Computed values

crystal, symmetry, system, method, isotropic ¹³C hyperfine coupling constant [MHz], axial component b of the carbon-13 hyperfine tensor (A∥ = a + 2b) [MHz], spin-up minus spin-down electron count in the atom's Voronoi cell [electrons], net s-electron spin within the atom's projector augmented-wave sphere [electrons], site-projected net spin of p character (PAW sphere) [electrons]
4H-SiC, P63mc, "interstitial Fe, 4H polytype, charge +1, spin 3/2, about C3v symmetry, nucleus: C with 4 Si at 1.86 to 2.01 Å and 1 Fe at 2.09 Å, 2.09 Å from the atom with the most spin, mean of 3 alike", HSE, 4.67, 1.40, 0.035, 0.002, 0.014